Computed values

crystal & space group & functional & remark & formation energy [eV per atom] & experiment \\
\hline
SiC & P63mc & LDA & doubtful: it includes the strain energy of another functional's geometry & -0.25 & SiC (phase not stated): formation enthalpy = -65.3 kJ/mol (298 K) \\
hexagonal SnIn$_2$NiO$_6$ & P$\bar{6}$m2 & PBEsol & - & -1.38 & - \\
orthorhombic SnSi$_4$C$_5$ & Imm2 & MS2 & doubtful: it includes the strain energy of another functional's geometry & -0.01 & - \\
AlB2Sb3 & P-6m2 & MACE-MPA-0 (machine-learned potential) & doubtful: it includes the strain energy of another functional's geometry & 0.48 & - \\
tetragonal Pb$_2$CGe & P$\bar{4}$m2 & PBEsol+SOC & doubtful: it includes the strain energy of another functional's geometry & 1.05 & - \\
cubic Al$_2$NiLi & Fm$\bar{3}$m & SCAN & - & -0.53 & - \\
hexagonal PbGa$_2$ZnO$_6$ & P$\bar{6}$m2 & r2SCAN & - & -1.20 & - \\
GeTe & F-43m & PET-OMat-S (machine-learned potential) & - & 0.16 & GeTe (R3m): formation enthalpy = -7.8 kcal/mol (298 K) \\
rhombohedral AlPtTa$_3$Nb$_3$ & R3 & SevenNet-l3i5 (machine-learned potential) & - & -0.26 & - \\
Pd6MnO8 & Fm-3m & SCAN & doubtful: it includes the strain energy of another functional's geometry & -0.55 & - \\
cubic TaRuBa$_2$O$_6$ & Fm$\bar{3}$m & PBE & - & -2.43 & - \\
FeCoPtNi & Pmmm & revPBE & doubtful: it includes the strain energy of another functional's geometry & -0.12 & - \\
hexagonal FeAs & P6$_3$/mmc & r2SCAN & doubtful: it includes the strain energy of another functional's geometry & 0.03 & FeAs (westerveldite, Pnma): formation enthalpy = -43.51 kJ/mol (298.15 K) \\
Ti3Mo3Al2C4 & P3m1 & r2SCAN & - & -0.55 & - \\
orthorhombic AgHf$_2$ & Cmmm & SevenNet-l3i5 (machine-learned potential) & - & 0.07 & - \\
trigonal As$_4$SeS & P$\bar{3}$m1 & LDA & doubtful: it includes the strain energy of another functional's geometry & -0.04 & - \\
trigonal TiO$_2$ & P3$_1$21 & r2SCAN & doubtful: it includes the strain energy of another functional's geometry & -3.22 & TiO2 (phase not stated): formation enthalpy = -944.7 kJ/mol, or -3.2639 eV/atom (from enthalpy of combustion of the metal) \\
rhombohedral NbTaLi$_2$O$_6$ & R3 & PBEsol & doubtful: it includes the strain energy of another functional's geometry & -2.68 & - \\
tetragonal Pd$_4$SiGe$_3$ & I4mm & MACE-MPA-0 (machine-learned potential) & - & -0.40 & - \\
monoclinic BiSrO$_3$ & P2$_1$/c & WC & doubtful: it includes the strain energy of another functional's geometry & -1.90 & - \\
orthorhombic SnZrSe$_4$ & Imma & PBEsol & - & -0.75 & - \\
NiAuSn2 & P-3m1 & PBE & - & -0.23 & - \\
FeTe & P63/mmc & SevenNet-l3i5 (machine-learned potential) & - & 0.00 & - \\
tetragonal TiPbO$_2$Te & P4mm & SevenNet-l3i5 (machine-learned potential) & - & -1.66 & - \\
rhombohedral Pb$_2$Si$_3$C$_4$Ge & R3m & rev-vdW-DF2 & - & 0.46 & - \\
orthorhombic Ta$_2$LiRbO$_6$ & Amm2 & PBE & - & -2.61 & - \\
monoclinic InSb$_3$Se$_2$Te$_4$ & Pm & r2SCAN & doubtful: it includes the strain energy of another functional's geometry & -0.22 & - \\
orthorhombic HfLaNO$_2$ & Pmma & PBE & - & -2.75 & - \\
trigonal SnSiGe$_2$ & P3m1 & PBE & - & 0.10 & - \\
trigonal NbSi$_7$C$_4$Ge$_4$ & P3m1 & LDA & doubtful: it includes the strain energy of another functional's geometry & 0.17 & - \\
hexagonal InSb & P6$_3$/mmc & PBE & - & 0.04 & InSb (ZnS type, F-43m): formation enthalpy = -30.7 kJ/mol (298 K) \\
tetragonal ZrTiCa$_2$O$_6$ & P4/mmm & LDA & doubtful: it includes the strain energy of another functional's geometry & -3.48 & - \\